First-principles data

C14 TiZn2 by the RPA on formation and cohesion (on r2SCAN's orbitals) (remark: from hcp Ti) -> RPA energy of formation ΔEf -0.15 eV per atom
Co(OH)2 (C2/m) by r2SCAN+U+rVV10 (remark: not an altermagnet) -> current spin polarization P (maximized over direction) 0.00 %, largest altermagnetic band splitting 0.00 eV, mean altermagnetic band splitting 0.000 eV
Fe2SiO4 (Pnma) by PBEsol+DMFT at 600 K, paramagnetic -> highest DMFT-calculated instantaneous local moment along the quantization axis 3.90 μB, largest long-lived local moment of the paramagnet along a single axis from dynamical mean-field theory 3.88 μB, Eg (DMFT, paramagnetic) 3.4 eV
Mg3Ni3MnO8 (C2/m), (10-1) surface by r2SCAN+U -> surface energy γ 2.28 J m⁻²
diphosphorus tetrachloride (P-1) by evGW0 from r2SCAN -> minimum direct band gap (evGW0) 5.18 eV
ordered Ba0.5Ca0.5Te2 (I422) by r2SCAN -> magnetization M 0.00 μB/atom
(130)-oriented Ti6SiN4 surface (Cmcm) by r2SCAN -> work function φ 3.51 eV
BaSrFe4O7 (Cc) by r2SCAN+U -> volume per atom 14.7 Å^3/atom
Ca6Si6O17(OH)2 xonotlite (P-1) by HSE06 -> computed energy band gap 6.25 eV
SrIr2P2 (P3221) by r2SCAN -> calculated density 9.55 g/cm³, energy above the convex hull of competing phases -101 meV atom⁻¹, energy of cohesion 5.59 eV per atom
potassium pentafluorotellurate (Pbcm) by diffusion Monte Carlo on cohesion (with LDA's fixed nodes, against r2SCAN) -> DMC correction to E_coh -0.12 eV per atom
tetracalcium phosphate (Ca4O(PO4)2) by r2SCAN -> calculated density 3.09 g/cm³, energy above the convex hull of competing phases 0 meV atom⁻¹, energy of cohesion 5.86 eV per atom [measured: density 3.05 g/cm³ (monoclinic)]